We ran optB88-vdW on WTaRh6 in P-6m2 (remark: doubtful: it includes the strain energy of another functional's geometry) and found that its formation energy is -0.43 eV per atom.
When tetragonal LiKSe in P4/nmm, no. 129 is calculated with LDA, the formation energy is -1.36 eV per atom.
We ran PET-MAD-S 1.6 (machine-learned potential) on monoclinic In4As2NP in Cm, no. 8 and found that its formation energy is -0.18 eV per atom.
When triclinic ordered Mg0.5Hg0.5SnAs1.5P0.5 in P1, no. 1 is calculated with r²SCAN, the formation energy is -0.23 eV per atom.
When L12 Pd3Mn is calculated with GGA-PBEsol, the formation energy is -0.18 eV per atom.
We ran vdW-DF3-opt1 on tetragonal AuTiSi2 in P4/mmm, no. 123 and found that its formation energy is -0.25 eV per atom.
When tetragonal ordered Mg0.5Zn0.5SiSb2 in I-4, no. 82 is calculated with r²SCAN, the formation energy is -0.06 eV per atom.
We ran LDA on monoclinic InCdCuS3 in Cm, no. 8 (remark: doubtful: it includes the strain energy of another functional's geometry) and found that its formation energy is -0.59 eV per atom.